{"formula": "anatase-type TiO2–HfO2 superlattice with (001) stacking", "case": "3 and 1 cation planes in turn, stress-free, space group C2, the ideal anatase cell's axes a ≤ b", "xc": "PBEsol on r²SCAN+rVV10 geometries", "remark": "this method missed its lab check; its symmetry isn't settled", "aa component of the electronic dielectric tensor": 6.09, "ε∞ along b": 6.09, "ε^∞_cc": 5.50}
{"formula": "bismuth-doped SiGe (F-43m) with a dopant concentration of 3.7×10²⁰ atoms/cm³ (1.56% of the germanium replaced)", "case": "ordered alloy supercell, periodic charge-neutral doping, pristine r2SCAN lattice constants, SOC not included", "xc": "LAK on r²SCAN geometries", "remark": "not checked against measurements", "n/ND": 1}
{"formula": "the aqueous cleavage of the Si-Si bond of Si(SiH3)2F-SiH3 (a cluster model of silicon) by HF2⁻", "case": "3 further explicit waters, etchant at 1 mol/L, associative path", "xc": "LC-ωPBE-D3(BJ)/SMD//B3LYP-D4", "remark": "this method missed its lab check", "Gibbs free energy of the reactant complex relative to the separated reactants at 25 °C [kJ mol⁻¹]": 20.4, "relative Gibbs energy of the intermediate adduct (25 °C, separated reactants taken as zero) [kJ mol⁻¹]": 20.3, "Gibbs energy of the second transition state relative to the separated reactants (Si-F forms, Si-Si breaks and 2 H transfers, 25 °C) [kJ/mol]": 96.1, "relative free energy of the product complex (PC) at 25 °C, with the sum of the isolated reactants set to zero [kJ mol⁻¹]": -85.4}
{"formula": "S-site W in free-standing 2H-MoS2 single layer", "xc": "rev-vdW-DF2", "remark": "such values missed their lab check", "(0/-) acceptor level above the valence band [eV]": 1.72, "(0/-) acceptor level below the conduction band [eV]": 0.01, "position of the 0/-1 defect transition level relative to E_vac [eV]": -4.44}
{"formula": "H2* → 2 H* on H-precovered Ru(0001) (7.9 H/nm²)", "case": "slab area 1.02 × 10⁻¹⁴ cm² per cell", "xc": "RPBE//rev-vdW-DF2", "transition-state energy relative to the adsorbed reactant [eV]": 0.15, "reverse reaction barrier with respect to separately adsorbed products [eV]": 0.77, "transition-state energy referenced to the vapour-phase reactant [eV]": -0.13, "change in apparent activation energy relative to the clean surface, both measured from the gas phase [eV]": 0.12}
{"formula": "interstitial H in a non-crystalline In-Ga-Zn mixed oxide (In:Ga:Zn = 1:3:6 by moles of metal)", "case": "sample #1, 154 atoms", "xc": "r²SCAN + transition-state theory", "remark": "a learned potential made the glass; the activation energy is too high, to judge by measurements", "log10 of the effective defect diffusivity in cm²/s at 100 °C, Fermi level at the conduction band minimum, including trapping at charge -1": -17.1, "log10 of the effective defect diffusivity in cm²/s at 200 °C, Fermi level at the conduction band minimum, including trapping at charge -1": -13.7, "log10 of the effective defect diffusivity in cm²/s at 300 °C, Fermi level at the conduction band minimum, including trapping at charge -1": -11.5, "log10 of the effective defect diffusivity in cm²/s at 400 °C, Fermi level at the conduction band minimum, including trapping at charge -1": -10.0}
{"formula": "CrB-type calcium monosilicide", "case": "(010) single crystal, transport along [001], fully diffuse surface scattering (p = 0)", "xc": "r²SCAN + a Boltzmann size-effect model", "remark": "not checked against measurements; its bulk resistivity comes from a calculation that missed its lab check", "square-wire resistivity at 295 K and 5 nm linewidth [μΩ-cm]": 51.8, "square-wire resistivity at 295 K and 10 nm linewidth [μΩ-cm]": 38.0, "square-wire resistivity at 295 K and 20 nm linewidth [μΩ-cm]": 30.8}
{"formula": "amorphous InGaZnO4 of low density (4.75 g/cm³)", "case": "In atom (neighbours O at 2.11, 2.13, 2.16 and 2.31 Å; nearest metal Zn at 2.77 Å; 2.84 Å from the defect) with the most spin in its sphere at an O vacancy (charge +1; the missing O was bonded to 2 In, 1 Ga and 1 Zn; nearest metals Ga at 1.9 Å, Zn at 2.4 Å, In at 2.7 Å, In at 2.8 Å and Zn at 3.4 Å)", "xc": "r²SCAN", "remark": "not checked against measurements; a learned potential made the glass; this method's Ga and In couplings were 30 to 70% too small in two measured radicals; the isotropic part lacks core polarization; this form is never the stable one in HSE06", "A_iso(¹¹⁵In) [MHz]": 2716, "¹¹⁵In A-tensor principal value (smallest by absolute value) [MHz]": 2636, "¹¹⁵In HFCC (intermediate-magnitude principal component) [MHz]": 2647, "A_max(¹¹⁵In) (hyperfine principal value of largest magnitude) [MHz]": 2866}
{"formula": "In-Zn-O in the amorphous phase (In:Zn at. ratio 1:2)", "case": "random atom, no defects introduced", "xc": "HSE06 ΔSCF on r²SCAN geometries", "remark": "not checked against measurements; a learned potential made the glass", "In 3d core-level shift (CLS) averaged over 4 sites and referenced to the mean In binding energy in the defect-free film [eV]": 0.01, "XPS binding-energy shift of In 3d from the indium average in the defect-free film (lowest value among 4 sites) [eV]": -0.22, "In 3d core-level binding energy shift relative to the In average in the defect-free film (maximum over 4 sites) [eV]": 0.23, "1σ width of the In 3d core-level shift (CLS) distribution for 4 sites [eV]": 0.20, "O 1s core-level shift (CLS) averaged over 16 sites and referenced to the mean O binding energy in the defect-free film [eV]": 0.04, "XPS binding-energy shift of O 1s from the oxygen average in the defect-free film (lowest value among 16 sites) [eV]": -0.43}
{"formula": "Zr + Lu system (two neutral atoms in free space)", "case": "collision: head-on, energy: CM frame, electronic state: lowest found", "xc": "scalar-relativistic PBE0", "remark": "not checked against measurements", "internuclear separation at closest approach for E = 1 eV [Å]": 1.970, "internuclear separation at closest approach for E = 3 eV [Å]": 1.854, "internuclear separation at closest approach for E = 10 eV [Å]": 1.658, "internuclear separation at closest approach for E = 30 eV [Å]": 1.432, "internuclear separation at closest approach for E = 100 eV [Å]": 1.164, "internuclear separation at closest approach for E = 300 eV [Å]": 0.930}
{"formula": "non-crystalline Al2O3 with 7.2 surface OH groups per square nanometer", "case": "reaction O-H* + MoO2Cl2 → O-MoO2Cl* + HCl at a full inhibitor layer of methanethiol (bound by MeSH + OH* → CH3S* + H2O; 4.5 per nm²), less one molecule per cell,, 10 Pa gas pressure, 1.11 nm² cell", "xc": "transition-state theory on rev-vdW-DF2//r²SCAN+rVV10", "remark": "not checked against measurements; an unconfirmed saddle; one patch of a glass that a learned potential made; the slab has a lower form; with estimated vibrations", "log10 of the first-order rate constant for reaction of the adsorbed species, in s⁻¹, at 400 °C": 2.8}
{"formula": "In-Zn-O in the amorphous phase (In:Zn at. ratio 1:5)", "case": "Zn atom (bonded to 3 O; to 4 O without the defect; 2.62 Å from the defect) at an O vacancy (charge +2; the missing O was bonded to 4 Zn; nearest metals Zn at 2.1 Å, Zn at 2.5 Å, Zn at 2.6 Å, Zn at 2.7 Å and Zn at 3.7 Å)", "xc": "HSE06 on r²SCAN geometries", "remark": "such values missed their lab check; a learned potential made the glass; includes a lasting rearrangement of the glass", "⁶⁷Zn quadrupolar coupling constant C_Q [MHz]": 47.0}